First-principles data

gaseous Me2S, name: dimethyl sulfide / binary-encounter-Bethe (BEB) theory on G0W0 levels//ωB97X-D3(BJ) (remark: not checked against measurements) / electron energy E$_{max}$ at peak ionization cross section: 67 eV
monoclinic ZrO2 in P21/c, Ir on Zr's site, charge -2, spin 1/2, about C1 symmetry, nucleus: O with 3 Zr at 2.05 to 2.14 Å, 3.11 Å from the atom with the most spin / DD-PBE0 on HSE06 geometries (remark: this charge is never the stable one) / isotropic ¹⁷O hyperfine constant A$_{iso}$: -2.93 MHz / ¹⁷O dipolar hyperfine coupling T (A∥ = a$_{iso}$ + 2T): -0.89 MHz / oxygen-17 quadrupole coupling constant (QCC): -0.73 MHz / spin density integrated over the atom's Voronoi cell: 0.005 electrons